At the RPBE ΔSCF on r2SCAN+rVV10 geometries level, a surface Mo atom (bonded to H and 10 Mo; level with the adsorbate-free surface's top heavy atom; one of 2 alike) beside reacted H2O (split into OH (on Mo) and H (on Mo)) on Mo(110) (clean surface) (θ = 0.89 nm⁻²) (remark: other products may be lower) shows a Mo 3d5/2 core-level binding energy relative to EF (calibrated against one experimental peak) of 227.64 eV and a binding energy offset of the molybdenum 3d5/2 photoemission peak from the substrate's own peak of -0.25 eV. According to rev-vdW-DF2, pseudomorphic Cu on O-terminated TiN(111) (1 ML O at the next N positions) (remark: the same calculation in r2SCAN+rVV10 missed its lab check on wetting; an idealized termination) has an energy change per atom on transferring metal from its unstrained bulk to monolayer 1 (negative when it wets) of 1.24 eV, a formation energy per atom of monolayer 2 relative to the unstrained bulk metal of 0.01 eV, a formation energy per atom of monolayer 3 relative to the unstrained bulk metal of 0.29 eV, a change in surface energy on adding the first monolayer, relative to the bulk metal of 2.58 J/m² and a monolayer binding energy per adatom, relative to atoms in vacuum, for the first ML (> 0 if bound) of 2.36 eV. At the HSE06 on r2SCAN geometries level, Ga dopant on the Si lattice site at the positive (interstitial) Frank partial in elemental silicon (Si) (Fd-3m) (Burgers vector 1/3⟨111⟩, line along ⟨110⟩, fault plane (111), core structure: 5/7 ring, with every atom fourfold, one defect per 15.4 Å of line) (remark: not checked against measurements) shows a most stable charge state at the dislocation core with the Fermi level at mid-gap of -1 e, a thermodynamically stable defect charge state in bulk, midgap Fermi level of -1 e, a (+1/0) transition level above the bulk valence band maximum for the defect at the dislocation core of 0.43 eV and a (0/-1) transition level above the bulk valence band maximum for the defect at the dislocation core of 0.48 eV. At the r2SCAN meta-GGA level, cobalt substituting for germanium (Co(Ge)) in tetragonal germanium(IV) oxide (lowest-energy configuration for each charge state) (remark: the supercell may bias an open shell's anisotropy; not checked against measurements) shows an algebraically smallest eigenvalue of Pij, the elastic dipole tensor, in the -2 charge state with EF at the valence-band edge (positive if the crystal expands) of 6.8 eV, a median eigenvalue of Pij for q = -2 and EF = Ev (positive = lattice expansion) of 13.8 eV and an elastic dipole tensor, max. principal value (q = -2, EF at VBM, > 0 for expansion) of 14.2 eV. According to rev-vdW-DF2, B–O bond cleavage in adsorbed BO, leaving B* and O*, on tetragonal WSi2(112) with Si termination (remark: this method missed its lab check; the surface itself rearranges; a lower path, on which other bonds change too, may exist; the barrier may be too low, as DFT didn't follow the whole path) has a transition-state energy relative to the adsorbed reactant of 1.68 eV. According to HISS, silver at an interstitial site (Ag(i)) in β-trisilicon tetranitride (total magnetic moment 0 μB for q = +1 and 1 μB for q = 0) (remark: such values missed their lab check) has a Franck–Condon shift dFC in charge state +1, from the geometry of charge state 0 of 0.89 eV, a S (q = +1, from the q = 0 geometry) of 12, an effective vibrational energy ħΩ of the charge +1 state along the +1/0 configuration coordinate of 67 meV, a Franck–Condon shift dFC in charge state 0, from the geometry of charge state +1 of 0.85 eV, a S (q = 0, from the q = +1 geometry) of 12 and an effective vibrational energy ħΩ of the charge 0 state along the +1/0 configuration coordinate of 64 meV. According to ωB97M-V//ωB97X-D3(BJ), the gas-phase dissociative ionization e⁻ + TiCpH3 → TiH3⁺ (rearranged) + Cp + 2 e⁻ (remark: not checked against measurements; unsure, as CCSD(T) disagrees) has a thermochemical threshold Eth(0 K) of 10.87 eV. According to a collision-limit estimate on ωB97M(2)//PBE0-D3(BJ), the gas-phase reaction SnCl3(OiPr) → SnCl3 + OiPr (remark: not checked against measurements) has a log₁₀ of the upper-bound high-pressure-limit rate coefficient in s⁻¹ at 200 °C of -16.2, a log₁₀ of the upper-bound high-pressure-limit rate coefficient in s⁻¹ at 300 °C of -9.9 and a log₁₀ of the upper-bound high-pressure-limit rate coefficient in s⁻¹ at 400 °C of -5.5.